In-Ga-Zn oxide (amorphous, 4:1:1 metal atomic ratio), O atom (neighbours Ga at 1.85 Å (which has 4 O), In at 2.10 Å (4 O), In at 2.49 Å (6 O)), pristine structure from quench run 7
functional: r²SCAN
remark: not checked against measurements; a learned potential made the glass
initial-state O 1s binding-energy shift (relative to its element's mean in the defect-free film): 0.17 eV

w-AlN, scandium–nitrogen defect pair (Sc(Al)–N(i)), charge 0, spin 1/2, about Cs symmetry, nucleus: Al with 4 N at 1.87 to 1.90 Å, 4.49 Å from the atom with the most spin, mean of 2 alike
functional: r2SCAN on HSE06 geometries
remark: the isotropic part lacks core polarization
isotropic ²⁷Al hyperfine coupling a: 14.2 MHz
axial ²⁷Al hyperfine coupling b (A∥ = a + 2b): 1.43 MHz